DFT results

GGA-PBEsol gives perovskite SrZrO3 with 1 Al and 1 Nb both substituting for Zr per 8 formula units (stress-free P-1 structure, most stable ordering found, pseudocubic frame with a ≤ b ≤ c) (remark: the same calculation in PBEsol on the r2SCAN+rVV10 structure missed its lab check) a clamped-ion permittivity ε∞,a of 4.71, an optical dielectric constant along the b axis of 4.71 and a c-axis electronic dielectric constant of 4.71. RPBE//rev-vdW-DF2 predicts that MoH2Cp2 adsorbed on Si-terminated tetragonal MoSi2(112) precovered with 4.8 I per nm² (1.65 nm² cell) (remark: the same calculation in rev-vdW-DF2 missed its lab check on clean surfaces; the surface itself rearranges; the layer rearranges into a higher form than its reference, and a lower one may exist) has a ΔE_ads (negative for stable adsorption) of 1.85 eV. GGA-PBEsol gives a substitutional Cu impurity at the Ga site in α-Ga2O3 (R-3c, No. 167) (charge q = 0, 2S = 2) a smallest eigenvalue of the on-site force-constant matrix of Cu of 15.3 eV/Å², an on-site force constant of Cu along the intermediate principal axis of 17.5 eV/Å² and a Cu self-force constant along the stiffest principal axis of 17.5 eV/Å². PBEsol ΔSCF on HSE06 geometries predicts that an O atom (bonded to 3 Zr at 2.07 to 2.19 Å; 1.6 Å from the defect's centre; 2.6 Å into the amorphous ZrO2 from the interface) at an O vacancy (charge +2; 4.1 Å into the amorphous ZrO2 from the interface) in a stack of amorphous ZrO2/amorphous Al2O3 heterostructure (remark: atoms' shifts narrowly missed their lab check; one small model of the interface; includes a wider rearrangement of the stack) has an O 1s core-electron binding energy shift (ΔCEBE), zeroed at the interior average of the amorphous ZrO2 film without the defect of 0.57 eV, an O 1s ΔBE (initial-state part, ref. mean BE inside a-ZrO2 without the defect) of 0.53 eV and an O 1s final-state shift, referenced to the mean peak position in the interior of the pristine amorphous ZrO2 of 0.04 eV. LDA on r2SCAN+rVV10 geometries gives a freestanding (-111)-oriented monoclinic ZrO2 (P21/c) thin film with a thickness of 6 cation layers (with 2 H2O taken up on each face, doped with 1 Si for Zr per 44 Å² cell, dopants in the second cation layer) (remark: the same calculation in r2SCAN+rVV10 missed its lab check) an E_seg (vs. middle of the slab, negative = favorable) of -0.597 eV per Si. r2SCAN on HSE06 geometries predicts that the Ta–Y complex (Ta_Zr–Y_Zr) in monoclinic ZrO2 (P2_1/c, No. 14) (charge -1, spin 1/2, about C1 symmetry, nucleus: O with 3 Zr at 2.12 to 2.30 Å and 1 Ta at 2.19 Å, 2.19 Å from the atom with the most spin) has a ¹⁷O quadrupole coupling constant of -1.23 MHz and a spin-up minus spin-down electron count in the atom's Voronoi cell of 0.036 electrons. HSE06 on r2SCAN geometries gives an In atom (bonded to 5 O; 3.40 Å from the defect) at an O vacancy with one H 2.6 Å away (charge -1; as H on metal; the missing O was bonded to 3 In; the metals nearest to the vacant site are In at 1.9 Å, In at 2.2 Å, In at 2.3 Å, In at 2.9 Å and Zn at 3.2 Å) in amorphous In-Ga-Zn oxide (In:Ga:Zn = 10:1:1) (remark: such values missed their lab check, which had only other elements; a learned potential made the glass; it may ionize in a larger cell; metals trap two of the electrons, and in HSE06 such forms are almost never as stable as charge +1) a QCC C_Q for In-115 of 188 MHz. r2SCAN+rVV10//rev-vdW-DF2 predicts that the reaction Ru(PhEt)* → Ru(cyclo[C(CH2CH2)CHCHCHCHCH])* + H* on Ru(10-15) precovered with 13.3 O per nm² (1.35 nm² cell, PhEt: ethylbenzene) (remark: the same calculation in rev-vdW-DF2 missed its lab check on clean surfaces' barriers; the surface itself rearranges; the search may have missed a lower arrangement of the layer; it binds differently on the clean surface) has a transition-state energy relative to that on the clean surface, both referenced to the gas phase of 3.44 eV. r2SCAN on r2SCAN+rVV10 geometries gives an O atom (bonded to H and C, and to Hf of the surface) of intact adsorbed tBuOH on amorphous HfO2 with 6.7 OH per nm² (coverage 0.84 per nm²) (remark: one small patch, and a learned potential made the glass) a ground-state QTAIM charge of O of -1.24 e, a QTAIM charge of O in the presence of the core hole, including the hole's charge of -0.79 e and a core-hole-induced increase in the adsorbate's Bader electron count (overestimates CT) of 0.14. RPBE + defect scattering theory predicts that interstitial N next to a vacancy of Al in Al3Zr (I4/mmm) (vacancy on the 4e Al site, D023 structure) (remark: not checked against measurements) has an isotropic average of the dilute-limit defect resistivity per at.% of 38.4 μΩ cm per at.%. HSE gives Nb at the Hf site in amorphous HfO2 and amorphous SiO2 between TiN(001) electrodes with 1.7 additional O per nm² (2.6 Å off the electrode's outermost plane at interface 1 (with a-HfO2), site: 1 N + 6 O, 8.6×10¹³ per cm²) (remark: one site in one model; only its sign was checked against measurements) a ΔΦe, positive for increasing effective work function of 0.01 eV. r2SCAN on r2SCAN+rVV10 geometries predicts that the reaction Al-O + H2 → Al-H + H-O of one molecule with one Al-O bond in Al3O3N in non-crystalline form (one 1.74 Å bond picked for low TS energy and forming Al–O–Al angles of 117° and 126°, with 3 O and 1 N on the attacked Al and 3 Al on the leaving O) (remark: the same calculation in r2SCAN+rVV10 missed its lab check on reaction energies; a learned potential made the glass; other bonds change too; the search is unsure in glasses with a metal; the attacked bond doesn't fully break) has a reaction energy relative to the gas-phase molecule and the pristine glass (negative = exothermic) of 1.15 eV.